Compound & Space group & Case & Method & Remark & Result \\
\hline
amorphous In2O3 & - & O atom (of a hydroxyl; neighbours In at 2.17 Å (which has 6 O), In at 2.35 Å (6 O); H at 0.995 Å; 0.99 Å from the defect) at interstitial H (charge +1; as a hydroxyl; nearest metals In at 2.4 Å, In at 2.4 Å, In at 2.8 Å, In at 2.9 Å and In at 3.3 Å), 1 eV broadening, energy scale calibrated to ZnO's measured peak & LAK with a full core hole on r2SCAN geometries & such values missed their lab check; a learned potential made the glass & leading-edge position of the O K-edge XAS at σ$_{abs}$ = 0.25 Mb 532.63 eV; normalized first moment of the O K-edge XAS spectrum over 528–548 eV 539.14 eV; O K-edge XAS peak position (1st of 4 peaks) 534.1 eV; O K-edge XAS peak position (peak 2 of 4) 537.4 eV; oxygen K-edge NEXAFS peak position (3rd peak out of 4) 538.8 eV; E$_{peak}$ (O K-edge XAS, peak 4 of 4) 545.5 eV \\
gaseous Co(CO)(NO)(CNMe) & - & name: carbonyl(methyl isocyanide)(nitrosyl)cobalt & ωB97X-D3(BJ) & - & Co partial atomic charge (Hirshfeld) 0.08 e; CO ligand charge (Hirshfeld) -0.04 e; Hirshfeld charge on the nitrosyl ligand -0.22 e; Hirshfeld charge on the methyl isocyanide ligand 0.18 e \\
the gas-phase ion-pair formation e⁻ + Ru(OH) → Ru⁺ + OH⁻ + e⁻ & - & - & CCSD(T)//ωB97X-D3(BJ) & not checked against measurements; an atom's spin-orbit lowering may be too small & thermodynamic threshold energy at 0 K 8.69 eV \\
gas-phase reaction InMe2(NEtMe) → InHMe2 + MeN=CHMe & - & - & PBE0-D3(BJ) & not checked against measurements & reaction enthalpy ΔH$_{r}$ at T = 298 K 97.2 kJ mol⁻¹; reaction entropy at 298 K and 1 bar 165 J/(mol K) \\
bare Co(0001) surface & - & ordered monolayer of the carboxylic acid C3H6O2 (R-COOH → RCOO* + ½ H2, R = ethyl), packing density 3.81 molecules/nm², 1 per supercell & rev-vdW-DF2 & this kind of calculation missed its lab check & monolayer thickness (top atom of the uncoated surface to top atom of the molecules, excluding H) 4.3 Å \\
the fifth transition state in the aqueous cleavage of the Si-N bond of Si(NH2)2F-N(SiH3)2 (a cluster model of silicon nitride) by water & - & 3 further explicit waters, in pure water, associative path; at this point: H transfer & ωB97M-V/SMD//B3LYP-D4 & - & Wiberg bond index of the Si–N bond to the leaving group 0.48; intrinsic atomic orbital (IAO) charge on the Si center 1.79 e; partial charge on the leaving nitrogen from intrinsic atomic orbital analysis -1.16 e \\
excess Cu atom in non-crystalline W$_{64}$B$_{20}$N$_{16}$ & - & initial guess: largest voids, structure relaxed, mean across sites & r2SCAN & a learned potential made the glass & Bader effective charge of Cu at its stable site, positive for electron loss 0.01 e; Bader volume of Cu at rest 10.7 Å³; local magnetic moment of Cu in the relaxed position 0.0 μ_B; nearest-neighbor distance of Cu in the relaxed structure 2.03 Å \\
H interstitial in amorphous In-Ga-Zn-O (In:Ga:Zn = 2:3:1) & - & S5 (174-atom structural model) & HSE06 (relaxed in HSE06) & a learned potential made the glass; the activation energy is too high, to judge by measurements & minimax barrier for long-range diffusion starting at the lowest-energy site, charge state +1 1.56 eV \\
4H-SiC & P63mc & vanadium (V, which isn't a vacancy) on Si's site next to interstitial H, 4H polytype, charge 0, Cs symmetry, local vibrational mode: the 3rd highest of 3, in a phonon gap & r2SCAN & - & kinetic energy distribution (KED) fraction for the H atom in the defect 0.35; fractional contribution to the mode kinetic energy from a Si atom in the neighbourhood of the defect 0.08; angle between the c axis and the displacement of the defect H atom 89 degrees \\
Ir(CH$_{2}$CHCH$_{2}$)$_{3}$* + H* → Ir(CH$_{2}$CHCH$_{2}$)$_{2}$* + CH$_{3}$CHCH$_{2}$* on IrAl(110) (Al/Ir termination) & - & - & RPBE//rev-vdW-DF2 & only an estimate, as no saddle converged & E$_{TS}$ − E$_{IS}$, with the reactants adsorbed separately as the initial state 1.02 eV \\
rutile (titanium dioxide) & - & $\mathrm{H_{i}}$, charge 0, spin 1/2, about C1 symmetry, nucleus: O with 3 Ti at 1.89 to 2.05 Å, 2.05 Å from the atom with the most spin & DD-PBE0 on HSE06 geometries & the sign means little, as η is near 1 & quadrupolar coupling constant χ of oxygen-17 1.31 MHz \\
intermediate in the aqueous oxidation of the Ge-H bond of GeH(GeH3)F-H (a cluster model of germanium) by H2O2 & - & 3 further explicit waters, etchant at 1 mol/L, multistep oxidation; at this point: adduct & B3LYP-D4/C-PCM & - & internuclear distance of the scissile Ge–H bond to the leaving group 1.540 Å; new-bond length d(Ge–O) 2.023 Å; angle between the newly formed bond and the leaving-group bond 95 degrees \\